Calculated properties

Within MS-PBEl, CoAl6 (space group R-3m) (collinear AFM, moments changing sign from one (0001) plane to the next) is found to have a density of states within about 0.4 eV of the Fermi level of 0.434 states/eV per atom and a largest spin moment on one atom of 0.835 μB.
Ru2Al3 (space group I4/mmm) (at p = 7.5 GPa) was studied in r2SCAN, where its lattice constant a equals 3.044 Å, its lattice constant c equals 14.07 Å, its density equals 7.210 g/cm³, its mean distance to the nearest neighbour equals 2.515 Å, its shortest distance from Ru to its first shell of neighbours equals 2.489 Å and its longest distance from Ru to its first shell of neighbours equals 3.044 Å.